Computed values

Formula, Symmetry, Case, Theory, Result
Co2Ni2Cu intermetallic, I4/mmm, -, DFT-r2SCAN, density 9.21 g/cm³; cohesive energy 4.51 eV/atom; states at Fermi level 0.699 per eV per atom
Mn2IrAu intermetallic, P4/mmm, -, DFT-r2SCAN, volume 15 Å³ per atom
Ca2Cu2Ga intermetallic, Immm, (310) face, DFT-PBEsol, work function 3.3 eV
GaZn23Ni34NaGe5, Cmmm, -, DFT-r2SCAN, volume 12 Å³ per atom
Mn5O8, P63mc, -, r2SCAN+U, formation energy -1.9 eV per atom
GdCu18In9Ga8O36, P-3m1, -, DFT-r2SCAN, formation energy -1.4 eV per atom
TaAl15Zn6Li2O32, R-3m, -, DFT-r2SCAN, density 4.67 g/cm³; cohesive energy 5.83 eV/atom
potassium sodium bismuth sulfide KNaBiS2, P-1, -, DFT-HSE06, calculated band gap 1.8 eV